Calculated properties

Compound & Space group & Case & Method & Remark & Result \\
\hline
wurtzite zinc oxide & P6$_{3}$mc & substitutional Al on the Zn site neighboring substitutional Li on the Zn site ($\mathrm{Al_{Zn}}$–$\mathrm{Li_{Zn}}$), charge 0, Cs symmetry, local vibrational mode: the 8th highest of 10, in a phonon gap & r²SCAN & its lab check passed, but had no case like this & isotope shift of the harmonic wavenumber (⁶Li in place of ⁷Li at the defect's Li) 1.2 cm-1; isotope shift of the harmonic wavenumber (¹⁸O in place of ¹⁶O at an O 1.76 Å from the defect's Al) -7.4 cm-1 \\
ferroelectric orthorhombic hafnium oxide & - & substitutional Sr on the Hf site neighboring H in an interstitial position ($\mathrm{Sr_{Hf}}$–$\mathrm{H_{i}}$), charge -1, C1 symmetry, local vibrational mode: the 2nd highest of 3, a bend or wag of H across its bond to O & r²SCAN & the structure may be metastable in r2SCAN & isotope shift of the harmonic wavenumber (¹⁸O in place of ¹⁶O at an O 0.97 Å from the defect's H) -3.6 cm-1 \\